Within rev-vdW-DF2, Sc substituting for Pt in isoferroplatinum (FePt3) (Sc doping level: 16.7%) (remark: not the ground state) is found to have a DOS within ~0.4 eV of EF of 0.940 states/eV per atom, a spin polarization P close to the Fermi level of -49.43 %, a total spin moment ms of the cell of 6.647 μB and a maximum atom-resolved spin moment of 2.845 μB.
Si3C [P-3m1] was studied in GFN1-xTB (tight binding), where its DOS within ~0.4 eV of EF equals 0.185 states/eV per atom.
Within optB88-vdW, Sr3Cu2Sn7 [P2/m] is found to have a DOS within ~0.4 eV of EF of 0.416 states/eV per atom.
Within HSE12, Cl substituting for O in HfZr3O [R-3m] (1 out of 7) is found to have a DOS within ~0.4 eV of EF of 0.462 states/eV per atom.
Neutral antisite Co on the Au sublattice in ZrCo4Au [F-43m] (24-atom supercell) was studied in AM05, where its DOS within ~0.4 eV of EF equals 1.365 states/eV per atom, its spin polarization P close to the Fermi level equals -68.43 %, its total spin moment ms of the cell equals 21.56 μB and its maximum atom-resolved spin moment equals 1.744 μB.
A neutral Pt monovacancy (4-fold site) in Ca2Pt3AlGe4 [P-4m2] (30-atom supercell) was studied in r2SCAN-L, where its DOS within ~0.4 eV of EF equals 0.400 states/eV per atom.
Ta substituting for Zr (7-fold site) in Zr5Ge4 [P6_3/mcm] (1 out of 20) was studied in GGA-PBEsol, where its DOS within ~0.4 eV of EF equals 0.469 states/eV per atom.
As substituting for Ge (next to 4 Sn) in Sn5Ge7 [P3] (1 out of 21) was studied in GGA-PBEsol, where its DOS within ~0.4 eV of EF equals 0.202 states/eV per atom.
Zn substituting for Al (next to 6 Al, 2 Cu and 4 W) in W2RuCuAl4 [Pmm2] (1 out of 16) was studied in TM (remark: doubtful: the cells may differ in a second way, such as a distortion that only some of them made, so their differences needn't come from the stated change), where its DOS within ~0.4 eV of EF equals 0.521 states/eV per atom.
Within r²SCAN, NbWMn4 [P-3m1] is found to have a DOS within ~0.4 eV of EF of 1.299 states/eV per atom.
Ge substituting for B (site 1 of 4) in Al3B4N6As [R3m] (Ge doping level: 25%) was studied in HSE, where its DOS within ~0.4 eV of EF equals 0.125 states/eV per atom.
Within r²SCAN, Sb substituting for Cr (next to 5 Cr and 7 Ga) in Cr3Ga4 [C2/m] (1 in 18) (remark: doubtful: the cells may be in different spin or electronic states, so their differences needn't come from the stated change) is found to have a DOS within ~0.4 eV of EF of 0.524 states/eV per atom.